Q: What does LAK on r²SCAN geometries give for a Zn atom (neighbours O at 1.88, 1.92 and 1.95 Å; H at 1.67 Å; nearest metal Zn at 2.96 Å; 1.67 Å from the defect) at interstitial H (charge -1; as H on metal; nearest metals Zn at 1.7 Å, In at 1.8 Å, In at 3.1 Å, Zn at 3.1 Å and In at 3.3 Å) in amorphous In-Zn oxide (In:Zn = 1:1) (remark: such values missed their lab check; a learned potential made the glass; usually not the lowest form at this charge; includes a lasting rearrangement of the glass)?
A: The ⁶⁷Zn C_Q is 14.9 MHz and the η_Q is 0.23.

Q: What does transition-state theory on r²SCAN+rVV10 give for the reaction [C4H10O3P]H* + Hf(NMe2)4 → [C4H10O3P]Hf(NMe2)3* + HNMe2 (Hf(NMe2)4 = tetrakis(dimethylamido)hafnium) at a full inhibitor layer of butylphosphonic acid (bound by BuPO3H2 + OH* → PC4H10O3* + H2O; 4.5 per nm²) on hydroxylated monoclinic ZrO2(-111), with 4.5 bridging OH per nm² (1.33 nm² cell, gas at 10 Pa) (remark: not checked against measurements; a product has no bond to the surface, and might desorb; an unconfirmed saddle; other bonds change too; the reference layer relaxed to a lower form; with estimated vibrations)?
A: The log10 of the backward rate constant (s⁻¹) at 250 °C is 0.7.

Task: estimate the RPBE result for Ru on Rh's site in Rh [Fm-3m] (remark: the same calculation in PBEsol missed its lab check).
Answer: principal value of the isotropic elastic dipole tensor, P (positive = expansive) -0.5 eV

Task: estimate the RPBE result for cubic Li-Pd-Sn compound LiPd2Sn [Fm-3m] (remark: not checked against measurements; the lattice has imaginary phonons at 295 K in one or more functionals).
Answer: S_F, summed over both spins 35.4 Å⁻², Fermi velocity averaged over the Fermi surface 8.92 ×10⁵ m/s and DOS at E_F 0.414 states/(eV atom)

Q: What does r²SCAN with HSE06 band edges give for Mg at the Hf position (MgHf) in tetragonal hafnium oxide HfO2 [P42/nmc] (remark: such peaks were too low in GaN)?
A: The emission peak energy for radiative electron capture in charge state +2 is 1.35 eV.

Task: estimate the PBEsol ΔSCF on r²SCAN geometries result for O at the C position (OC) in 4H-SiC (4H polytype, charge 0, on the C site with 4 Si at 1.89 Å, atom: O with 2 Si at 1.68 Å, part of the defect) (remark: such values missed their lab check).
Answer: ΔE_B(O 1s) relative to O_C (q = +2) -2.53 eV

Q: What does DFT-PBEsol give for cubic gallium arsenide GaAs [F-43m] (under uniaxial compression along [111], all other stress components relaxed) (remark: past the first instability in r2SCAN)?
A: The compressive Cauchy stress at a compressive strain of 20% is 19.1 GPa and the compressive Cauchy stress at a compressive strain of 22% is 16.3 GPa.

Task: estimate the r²SCAN+rVV10//rev-vdW-DF2 result for CHCH(CH)O_ads on iridium (211) (remark: the same calculation in rev-vdW-DF2 missed its lab check).
Answer: formation energy w.r.t. CH4(g) + H2O(g) + H2(g) 2.88 eV